FeK₂C₄O₄ (Fddd), neutral native carbon interstitial (Cᵢ), supercell size: 44 atoms | HSE | calculated maximum gap around the Fermi energy: 2.902 eV | calculated energy separation between the highest filled and lowest empty states: 2.902 eV
eldfellite (FeNaS₂O₈), cobalt atom occupying an iron lattice site (Co_Fe), 1 of 4 replaced | HSE (remark: not the ground state) | calculated maximum gap around the Fermi energy: 2.307 eV | calculated energy separation between the highest filled and lowest empty states: 2.307 eV | total magnetic moment per cell: 19 μB | maximum spin magnetic moment on a single atom: 4.218 μB
SrLi₂AsH (Cmcm), neutral vacancy on the strontium sublattice (V_Sr), supercell size: 40 atoms | HSE | calculated maximum gap around the Fermi energy: 1.849 eV | calculated energy separation between the highest filled and lowest empty states: 0.000 eV | maximum spin magnetic moment on a single atom: 0.000 μB
Al₄InPSb₄ (I4̄) | TASK | calculated maximum gap around the Fermi energy: 2.005 eV | calculated energy separation between the highest filled and lowest empty states: 2.005 eV
Al₂ZnO₄ spinel, arsenic atom occupying a zinc lattice site (As_Zn), 1 of 4 replaced | CAM-B3LYP | calculated maximum gap around the Fermi energy: 4.962 eV | calculated energy separation between the highest filled and lowest empty states: 4.962 eV | total magnetic moment per cell: 1 μB | maximum spin magnetic moment on a single atom: 0.435 μB
wolframite-type TaScO₄, lutetium atom occupying a tantalum lattice site (Lu_Ta), 1 of 4 replaced | HSE | calculated maximum gap around the Fermi energy: 3.656 eV | calculated energy separation between the highest filled and lowest empty states: 1.405 eV | total magnetic moment per cell: 2 μB | maximum spin magnetic moment on a single atom: 0.755 μB
Ge₂As₂Te₅ (P3̄m1), tin atom occupying a germanium lattice site (Sn_Ge), 12.5% Sn-doped | rVV10 | calculated maximum gap around the Fermi energy: 0.293 eV | calculated energy separation between the highest filled and lowest empty states: 0.293 eV
RhPCl2, As substituting for P in a sheet, 1 in 9 | HSE03 | calculated maximum gap around the Fermi energy: 2.833 eV | calculated energy separation between the highest filled and lowest empty states: 2.833 eV
Sr₂OTe (Cmcm), antimony atom occupying a tellurium lattice site (Sb_Te), 1 of 8 replaced | r2SCAN+D4 | calculated maximum gap around the Fermi energy: 1.069 eV | calculated energy separation between the highest filled and lowest empty states: 0.520 eV
KHgTlTe (potassium mercury thallium telluride) (F4̄3m), bismuth atom occupying a tellurium lattice site (Bi_Te), 1 of 8 replaced | HSE (remark: doubtful: the k-mesh, or the interpolation on it, may be too coarse) | calculated maximum gap around the Fermi energy: 0.794 eV
Ga2S3 (I41md), Ge substituting for Ga, 6.25% Ge | HISS | calculated maximum gap around the Fermi energy: 1.759 eV | calculated energy separation between the highest filled and lowest empty states: 1.286 eV | total magnetic moment per cell: 1 μB | maximum spin magnetic moment on a single atom: 0.211 μB; vs measured: undoped Ga2S3 (Cc): band gap = 3.2 eV
In2S3 (R-3c), Nb substituting for In, 1 in 12 | r²SCAN (remark: doubtful: the moment doesn't fit the electron count, so bands are partly filled on this k-mesh) | calculated maximum gap around the Fermi energy: 0.874 eV | calculated energy separation between the highest filled and lowest empty states: 0.000 eV; vs measured: undoped In2S3 (β, I41/amd): band gap = 2.0 eV
stannite-type SnZnAg₂S₄ | DD-r2SCANH | calculated maximum gap around the Fermi energy: 1.644 eV | calculated energy separation between the highest filled and lowest empty states: 1.644 eV
SiN2 (Pa-3), F substituting for N, 1 in 16 | evGW0@r2SCAN | calculated maximum gap around the Fermi energy: 6.138 eV | calculated energy separation between the highest filled and lowest empty states: 6.138 eV
Pb₂Se₅ (lead selenide) (P1), neutral native lead interstitial (Pbᵢ), supercell size: 35 atoms | HSE | calculated maximum gap around the Fermi energy: 1.116 eV | calculated energy separation between the highest filled and lowest empty states: 1.116 eV
In2CrMnO6 (P1), neutral O vacancy (site 2 of 6), 30-atom cell | GW (G0W0@r2SCAN) | calculated maximum gap around the Fermi energy: 0.927 eV | calculated energy separation between the highest filled and lowest empty states: 0.927 eV
Rb₂ThSnS₄ (rubidium thorium tin sulfide) (P2/m) | HSE03 | calculated maximum gap around the Fermi energy: 1.856 eV | calculated energy separation between the highest filled and lowest empty states: 1.856 eV
CaPb₄S₅ (calcium lead sulfide) (I4/m), neutral native lead interstitial (Pbᵢ), supercell size: 30 atoms | r2SCAN0 | calculated maximum gap around the Fermi energy: 1.417 eV | calculated energy separation between the highest filled and lowest empty states: 1.417 eV
Pb4SeTe3 (Pmmm), neutral O interstitial, 32-atom cell | HSE | calculated maximum gap around the Fermi energy: 1.051 eV | calculated energy separation between the highest filled and lowest empty states: 1.051 eV
Fr₂PdSe₂ (francium palladium selenide) (Immm), arsenic atom occupying a selenium lattice site (As_Se), 1 of 14 replaced | HSE | calculated maximum gap around the Fermi energy: 0.899 eV | calculated energy separation between the highest filled and lowest empty states: 0.899 eV | total magnetic moment per cell: 1 μB | maximum spin magnetic moment on a single atom: 0.357 μB
Zn₂TiO₄ (zinc titanium oxide) (Fd3̄m) | r²SCAN | calculated maximum gap around the Fermi energy: 3.816 eV | calculated energy separation between the highest filled and lowest empty states: 3.816 eV; vs measured: optical gap = 3.56 eV (cubic inverse spinel, direct Tauc plot, phase assigned within multiphase powder, diffuse reflectance Tauc plot)
mullite-type Al₄Bi₂O₉, germanium atom occupying a bismuth lattice site (Ge_Bi), 1 of 4 replaced | DD-PBE0 | calculated maximum gap around the Fermi energy: 2.767 eV | calculated energy separation between the highest filled and lowest empty states: 2.767 eV | total magnetic moment per cell: 1 μB | maximum spin magnetic moment on a single atom: 0.179 μB
w-BN, gallium atom occupying a boron lattice site (Ga_B), 1 of 36 replaced | HSEsol | calculated maximum gap around the Fermi energy: 6.318 eV | calculated energy separation between the highest filled and lowest empty states: 6.318 eV; vs measured: undoped BN (hexagonal, P63/mmc): band gap = 5.8 eV (direct)
Sr₂ZnPBi (P1̄), antimony atom occupying a bismuth lattice site (Sb_Bi), 1 of 6 replaced | B1WC (remark: doubtful: the step to a band edge, which was taken from another method's bands, may not hold here) | calculated maximum gap around the Fermi energy: 0.817 eV | calculated energy separation between the highest filled and lowest empty states: 0.817 eV
UPdCu4 (F-43m) | HISS | calculated maximum gap around the Fermi energy: 0.343 eV | calculated energy separation between the highest filled and lowest empty states: 0.343 eV
Sc3In3Ga2N8 (C2/m), neutral In-on-Sc antisite (site 2 of 2), 48-atom cell | PBE0 | calculated maximum gap around the Fermi energy: 3.111 eV | calculated energy separation between the highest filled and lowest empty states: 3.111 eV
BaPbZr₂O₆ (barium lead zirconium oxide) (Cm) | HSE | calculated maximum gap around the Fermi energy: 4.959 eV | calculated energy separation between the highest filled and lowest empty states: 4.959 eV
NbCoGe (F-43m) | AM05 | calculated maximum gap around the Fermi energy: 1.050 eV | calculated energy separation between the highest filled and lowest empty states: 1.050 eV
thortveitite-type In₂Ge₂O₇, palladium atom occupying a germanium lattice site (Pd_Ge), 1 of 6 replaced | r2SCAN0+SOC | calculated maximum gap around the Fermi energy: 3.240 eV | calculated energy separation between the highest filled and lowest empty states: 3.240 eV; vs measured: undoped In2Ge2O7 (C2/m): band gap = 4.43 eV
In₂GaAlN₄ (indium gallium aluminum nitride) (I4̄), cadmium atom occupying an indium lattice site (Cd_In) (site 1 of 2), 12.5% Cd-doped | HSE | calculated maximum gap around the Fermi energy: 1.276 eV | calculated energy separation between the highest filled and lowest empty states: 0.000 eV | total magnetic moment per cell: 1 μB | maximum spin magnetic moment on a single atom: 0.182 μB
Ga2AlN2P (Imm2), neutral Al vacancy, 30-atom cell | HSE | calculated maximum gap around the Fermi energy: 1.139 eV | calculated energy separation between the highest filled and lowest empty states: 1.139 eV | total magnetic moment per cell: 1 μB | maximum spin magnetic moment on a single atom: 0.292 μB
Ga4Al2P3As3 (Pm), neutral Ga-on-As antisite (site 2 of 3), 24-atom cell | SCAN | calculated maximum gap around the Fermi energy: 0.435 eV | calculated energy separation between the highest filled and lowest empty states: 0.000 eV